First-principles data

formula  space group  theory  remark  energy of formation [eV per atom]
LaY2C3O9F3  Amm2  LDA  doubtful: it includes the strain energy of another functional's geometry  -2.99
WReS3Se  P3m1  RPA@r2SCAN  -  -0.61
B3AlN3As  Pm  PBEsol  -  -0.58
Cs2AcLaSeS3  Pm  PET-MAD-S 1.6 (machine-learned potential)  -  -2.18
CsBeAs (cesium beryllium arsenide)  P6_3/mmc  r2SCAN+rVV10  -  -0.49
Ni-Ag-Al compound NiAgAl  Cmcm  HSE06  doubtful: it relaxed to a cell whose proportions differ from the given one's by over 8%  -0.29
CdZn4S4Te  R3m  PBEsol  -  -0.65
Ta-Nb-Mn compound TaNbMn  Imma  vdW-DF-cx  -  0.00
Ca-La-Rh-Cu compound CaLaRhCu  Amm2  optB88-vdW  doubtful: it includes the strain energy of another functional's geometry  -0.50
WMoSiGe3  Cm  PBEsol  -  -0.22
Ge2SO3  Cm  MACE-MPA-0 (machine-learned potential)  doubtful: it includes the strain energy of another functional's geometry  -1.22
W-Rh-Al compound WRh5Al4  P4/mmm  r2SCAN  -  -0.94
Ba3Zn2O5 (barium zinc oxide)  Immm  PBEsol+D3(BJ)  doubtful: it includes the strain energy of another functional's geometry  -2.18
FrCs3Br4 (francium cesium bromide)  Cmmm  PBEsol+SOC  doubtful: it includes the strain energy of another functional's geometry  -1.87
La-Au-Al compound La2AuAl7  P4mm  HSE06  -  -0.58
WSi5C6  P3m1  vdW-DF3-opt1  -  -0.09
Hf-Mo-Pt compound Hf2MoPt  Fm-3m  RPA@r2SCAN  -  -0.65
Na2RuO2Cl4  I4/mmm  r2SCAN+D3(BJ)  -  -1.30
Mg2BiSbO6  R-3  PBEsol  -  -1.93
Mg-In compound MgIn2  Cmmm  PBEsol  -  -0.08
Zr3PdAu5Al3  Imm2  AM05  doubtful: it includes the strain energy of another functional's geometry  -0.62
TlHfS2Cl  P2_1/m  PET-OMAD-S (machine-learned potential)  -  -1.36
Ag3BiS4 (silver bismuth sulfide)  I-42m  PET-MAD-S 1.6 (machine-learned potential)  -  -0.10
Ba2Cd2Au4ZnAg  C222  r2SCAN  -  -0.53